Simulation summary

crystal  space group  system  functional  remark  result
gas-phase insertion Si(CH3)3(N(CH3)2) + GeH2 → CH3GeH2Si(CH3)2N(CH3)CH3  -  -  PBE0-D3(BJ)//ωB97X-D3(BJ)  the same calculation in ωB97M-V missed its lab check on activation energies  H(TS) − H(separated reactants) at 298 K on the singlet (S = 0) surface 31.0 kJ/mol
one H2 molecule on free-standing pristine monolayer 1H-WS2  -  at the transition state for passing through  rev-vdW-DF2 on r2SCAN+rVV10 geometries  the gas bonds to the opening on its way, and may stay there; the molecule splits and forms again on the way  M_tot (spin) 2 Bohr magnetons
fluorinated monoclinic HfO2(-111) at a coverage of 18.3 F nm⁻²  -  one impact of a neutral 75 eV Ar atom, incident along the normal, aimed at a point 0.1 Å from the highest atom, which is F, on a line that passes 0.08 Å from F 1.8 Å above the top and 0.69 Å from Hf at the top, slab at 0 K  r2SCAN+rVV10 on r2SCAN geometries  not checked against measurements; one trajectory, not a mean  ΔE from the pre-impact slab and free projectile to the relaxed slab and everything that left it, at rest 8.78 eV
amorphous gallium-zinc oxide (1:5 Ga:Zn)  -  Zn atom (neighbours O at 1.91, 1.95 and 2.02 Å; H at 1.78 Å; nearest metal Zn at 2.95 Å; 1.78 Å from the defect) at an O vacancy holding two H (charge 0; as two H on metals; the missing O was bonded to 4 Zn; nearest metals Zn at 1.6 Å, Zn at 2.1 Å, Zn at 2.1 Å, Zn at 2.7 Å and Zn at 3.5 Å)  LAK ΔSCF on r2SCAN geometries  not checked against measurements; a learned potential made the glass; includes a lasting rearrangement of the glass  Zn 2p core-level binding energy shift relative to the Zn average in the defect-free film 0.24 eV
gaseous WCl5(NEt2)⁻  -  doublet, anion of: pentachloro(diethylamido)tungsten  ωB97X-D3(BJ)  -  smallest tungsten–chlorine internuclear separation (central atom to ligand) 2.354 Å; maximum centre-to-ligand W–Cl distance 2.408 Å; W–N interatomic distance 1.934 Å; smallest ∠(Cl–W–Cl) 88 °; maximum Cl-W-Cl angle 177 °; min ∠Cl-W-N 91 °
zinc-blende GaAs  F-43m  C on As's site next to a vacancy of As, net spin 1 μB at charge +1 and 0 μB at charge 0  DD-r2SCAN  one charge is never the lowest (negative U)  donor level (+/0) above E_v 0.12 eV; donor level (+/0) below E_c 1.23 eV
monoclinic zirconium dioxide  -  molybdenum-on-zirconium substitution, charge +1, spin 1/2, about C1 symmetry, nucleus: O with 1 Mo at 1.88 Å and 2 Zr at 2.20 to 2.22 Å, 1.88 Å from the atom with the most spin  r2SCAN on HSE06 geometries  in a test radical the isotropic part was over 25% off the all-electron value  Fermi contact hyperfine coupling a_iso of ¹⁷O -0.23 MHz; ¹⁷O anisotropic hfi parameter (A∥ − a)/2 -7.71 MHz
Al interstitial in a-Ge2As3Se5  -  charge +3, mean over cells' lowest sites  r2SCAN  this method missed its lab check; a learned potential made the glass; the guest binds to a flaw of the glass in some cells  d_NN of Al 2.40 Å
gas-phase protolysis Ni(CH2CHCH2)Cp + HN(CH3)2 → Ni(N(CH3)2)Cp + CH3CHCH2  -  -  PW6B95-D3(BJ)//ωB97X-D3(BJ)  the same calculation in ωB97M-V missed its lab check on activation energies  enthalpy barrier at 298 K with respect to the free reactants on the triplet potential energy surface 87.9 kJ/mol
cubic platinum dialuminide  Fm-3m  rearranged defect that replaces one Al with C  RPBE  not checked against measurements  formation energy relative to that of off-center C on Al's site -0.98 eV
the reaction SiBr3N(CH3)2* → N(CH3)2* + SiBr3* on Mo/Si-terminated tetragonal MoSi2(110)  -  -  harmonic transition-state theory on RPBE//rev-vdW-DF2  only an estimate, as no saddle converged  log10 of the reverse reaction rate per site in s⁻¹ at unit coverages and 300 °C 1.8; common logarithm of the reaction probability per molecule striking the surface from the gas at 300 °C -8.9
equilibrium in water between reactants [Ta(C2H3O2)(OH)5]⁻ + C2H4O2 and products [TaO(C2H3O2)2(OH)2(H2O)]⁻ + H2O  -  ligand, in any protonation state: acetate  PBE0-D3(BJ)/SMD//B3LYP-D4 with 12 explicit outer waters  not checked against measurements, and ωB97M-V/SMD's mean absolute error on binding constants is 2.5 log units  log_10 K (25 °C) 1.7